{"formula": "the reaction hfac* → CF2C(O)CHC(CF3)O* + F* on Ru(0001)", "case": "hfac: hexafluoroacetylacetonate", "xc": "harmonic transition-state theory on optB88-vdW//rev-vdW-DF2", "remark": "the same calculation in rev-vdW-DF2 missed its lab check on barriers", "base-10 logarithm of the forward reaction rate constant in s⁻¹ at 200 °C": 6.5, "base-10 logarithm of the forward reaction rate constant in s⁻¹ at 300 °C": 7.6, "base-10 logarithm of the forward reaction rate constant in s⁻¹ at 400 °C": 8.5, "300 °C reverse rate constant per site at unit coverages, log10(k/s⁻¹)": 1.8}
{"formula": "the reaction cyclo[CCHCHCHCHCH]* → cyclo[CCCHCHCHCH]* + H* on Mo(110)", "xc": "harmonic transition-state theory on RPBE//rev-vdW-DF2", "base-10 logarithm of the forward reaction rate constant in s⁻¹ at 200 °C": 5.0, "base-10 logarithm of the forward reaction rate constant in s⁻¹ at 300 °C": 6.5, "base-10 logarithm of the forward reaction rate constant in s⁻¹ at 400 °C": 7.5, "300 °C reverse rate constant per site at unit coverages, log10(k/s⁻¹)": -1.8}
{"formula": "surface reaction CH(ad) → C(ad) + H(ad) on Rh(111) with coadsorbed iodine at 6.0 atoms/nm²", "case": "surface cell area 1.01 nm²", "xc": "harmonic transition-state theory on rev-vdW-DF2", "remark": "this method missed its lab check on clean surfaces' barriers", "base-10 logarithm of the forward reaction rate constant in s⁻¹ at 200 °C": 0.0, "base-10 logarithm of the forward reaction rate constant in s⁻¹ at 300 °C": 2.3, "base-10 logarithm of the forward reaction rate constant in s⁻¹ at 400 °C": 4.0, "300 °C reverse rate constant per site at unit coverages, log10(k/s⁻¹)": 7.6}
{"formula": "TaCl5* + SiI3* → TaCl4* + SiClI3* on TaSi2(10-12) (Si termination)", "xc": "harmonic transition-state theory on rev-vdW-DF2", "remark": "this method missed its lab check on barriers; further bonds break past the saddle", "base-10 logarithm of the per-site forward rate constant in s⁻¹ at 200 °C and unit coverages": 2.0, "base-10 logarithm of the per-site forward rate constant in s⁻¹ at 300 °C and unit coverages": 3.8, "base-10 logarithm of the per-site forward rate constant in s⁻¹ at 400 °C and unit coverages": 5.1, "300 °C reverse rate constant per site at unit coverages, log10(k/s⁻¹)": 11.7}